Simulation summary

Task: estimate the r2SCAN result for a (213̄1)-oriented surface of BCl₁₂Sc₇ (R3) (top layer Cl, then ScCl, from the bulk band edges).
Answer: electron affinity 2.83 eV

Q: What does r2SCAN give for a (010)-oriented surface of PbAl₂O₄ (lead aluminate) (Ama2) (top layer 2 Al, then 3 O, from the bulk band edges)?
A: The electron affinity is 2.60 eV.

Q: What does r2SCAN+rVV10 give for the (102) surface of Cd4Te2SeS (I-42m) (ending in Cd4Te2SeS over Cd4Te2SeS, from the bulk band edges)?
A: The electron affinity is 4.76 eV.

Task: estimate the r2SCAN result for the (100) surface of Na4UO5 (I4/m) (ending in Na over O and Na, from the bulk band edges).
Answer: electron affinity 2.00 eV

Q: What does r2SCAN+rVV10 give for a (001)-oriented surface of C₁₀H₁₄CdN₄O₄ (P1̄) (top layer H, then H and H, from the bulk band edges)?
A: The electron affinity is 1.03 eV.

Task: estimate the HSE06 result for the (100) surface of pyrochlore Lu2Ti2O7 (Fd-3m) (ending in half a plane of Lu2Ti2 over O, from the bulk band edges).
Answer: electron affinity -0.48 eV

When CdS (wurtzite, P63mc) is measured, the electron affinity is 4.73 eV.
Task: estimate the HSE06 result for a (101̄0)-oriented surface of CdS (cadmium sulfide) (P6₃mc) (top layer CdS, then CdS, from the bulk band edges).
Answer: electron affinity 4.82 eV

Q: What does r2SCAN give for a (101)-oriented surface of HfNi₄Sb₄Ti₂ (I4̄2m) (top layer half a layer of Sb, then Ni, from the bulk band edges)?
A: The electron affinity is 3.99 eV.

Q: What does r2SCAN give for the (10-14) surface of Ca2NBr (R-3m) (ending in Ca over NBr, from the bulk band edges)?
A: The electron affinity is 1.14 eV.

Task: estimate the r2SCAN result for a (010)-oriented surface of orthorhombic calcium hafnate (top layer O, then Hf, from the bulk band edges).
Answer: electron affinity 1.34 eV

Q: What does r2SCAN give for the (10-2) surface of SmMoO4F (P21/c) (ending in O over F and 2 O, from the bulk band edges) (remark: 4f levels left out)?
A: The electron affinity is 3.81 eV.

Task: estimate the HSE06 result for a (001)-oriented surface of Ba₃N₂OZn (P4/mmm) (top layer Ba, then N, from the bulk band edges) (remark: The ionisation energy lies outside the usual range, so it may be wrong).
Answer: electron affinity 0.11 eV